compound & symmetry & theory & average of the 10 shortest interatomic distances from the Ti site [Å] \\
\hline
Ti$_{2}$Pt$_{2}$GeSi$_{3}$ & Pm, No. 6 & PBEsol & 2.763 \\
TiPd2NiSi4 & Pm & PBEsol & 2.663 \\
TiW$_{3}$Si$_{5}$ & Cm, No. 8 & r2SCAN & 2.679 \\